PBEsol on rescaled r2SCAN geometries run on IrSi (iridium monosilicide) [Pnma, no. 62], self-supporting film (orientation (001), thickness 1.26 nm), 16 atomic layers, both faces Si-terminated and cut 0.89 Å above the next Ir layer (remark: this method missed its lab check on elements' work functions) finished: Φ = 4.86 eV
rev-vdW-DF2 run on CH3/Ir(100), 1.19 nm² cell (remark: a forced packing, past saturation) finished: φ (coverage 10.9 nm⁻²) = 4.57 eV, layer-averaged Bader charge of the adsorbates at a surface density of 10.9 nm⁻² = -0.15 e, φ (coverage 11.8 nm⁻²) = 4.56 eV, layer-averaged Bader charge of the adsorbates at a surface density of 11.8 nm⁻² = -0.14 e
PBEsol run on Ni (nickel) [Fm-3m, no. 225], self-supporting film (orientation (110), thickness 1.1 nm), 9 atomic layers (remark: this method missed its lab check on elements' work functions) finished: Φ = 4.63 eV
rev-vdW-DF2//r2SCAN+rVV10 run on I-covered Al(100) at a coverage of 0.8 I atoms/nm², starting from the clean surface, 1.27 nm² cell (remark: r2SCAN+rVV10 missed its lab check on level shifts) finished: surface work function = 4.50 eV, shift in work function (ΔΦ) caused by the surface modification = 0.06 eV
RPBE on rescaled r2SCAN geometries run on Al3Ni2 [P-3m1, no. 164], self-supporting film (orientation (10-10), thickness 1.8 nm), 16 atomic layers, both faces Al-terminated (remark: this method missed its lab check on elements' work functions) finished: Φ = 3.92 eV
RPBE on rescaled r2SCAN geometries run on Ta2Si (ditantalum silicide) [I4/mcm, no. 140], self-supporting film (orientation (101), thickness 0.39 nm), 6 atomic layers, both faces Ta-terminated and cut 0.34 Å above the next Si layer (remark: this method missed its lab check on elements' work functions) finished: Φ = 4.01 eV
r2SCAN run on CuAl2 (copper dialuminide) [I4/mcm, no. 140], self-supporting film (orientation (100), thickness 0.8 nm), 8 atomic layers, both faces Al-terminated and cut 1.09 Å above the next Al layer, with 3.5 Cl atoms/nm² adsorbed in an ordered layer on the top face (remark: this method missed its lab check on elements' work functions) finished: mean work function φ (upper and lower surfaces) = 4.95 eV
PBEsol on rescaled r2SCAN geometries run on Os (osmium) [P63/mmc, no. 194], self-supporting film (orientation (0001), thickness 0.65 nm), 3 atomic layers, with 7.7 N atoms/nm² adsorbed in an ordered layer on the top face (remark: this method missed its lab check on elements' work functions) finished: mean work function φ (upper and lower surfaces) = 5.73 eV
PBEsol on rescaled r2SCAN geometries run on Nb3Al (triniobium aluminide) [Pm-3n, no. 223], freestanding 1.02-nm-diameter nanowire oriented along the [100] direction, 24 atoms per repeat, as Al6Nb18 (remark: this method missed its lab check on elements' work functions) finished: Φ = 3.97 eV
rev-vdW-DF2 run on an adlayer of atomic O on Al/Ru-terminated RuAl(110), 1.01 nm² cell finished: φ (coverage 7.9 nm⁻²) = 5.94 eV, layer-averaged Bader charge of the adsorbates at a surface density of 7.9 nm⁻² = -1.44 e
r2SCAN+rVV10 run on F-covered Cu(100) at a coverage of 7.9 F atoms/nm², starting from the clean surface, 1.01 nm² cell (remark: this method missed its lab check on level shifts) finished: surface work function = 6.81 eV, shift in work function (ΔΦ) caused by the surface modification = 2.21 eV
RPBE on rescaled r2SCAN geometries run on WC [P-6m2], free-standing 0.71 nm thick (0001) film, 5 atomic layers, both faces W-terminated, with 6.8 F atoms/nm² adsorbed in an ordered layer on the top face (remark: this method missed its lab check on elements' work functions) finished: mean work function φ (upper and lower surfaces) = 4.35 eV
rev-vdW-DF2 run on Rh(100) surface with adsorbed 1,3-cyclohexadiene, 1.82 nm² cell, chd: 1,3-cyclohexadiene finished: φ (coverage 0.6 nm⁻²) = 4.77 eV, layer-averaged Bader charge of the adsorbates at a surface density of 0.6 nm⁻² = -0.09 e, φ (coverage 1.7 nm⁻²) = 3.98 eV, layer-averaged Bader charge of the adsorbates at a surface density of 1.7 nm⁻² = -0.19 e, φ (coverage 2.2 nm⁻²) = 3.87 eV, layer-averaged Bader charge of the adsorbates at a surface density of 2.2 nm⁻² = -0.25 e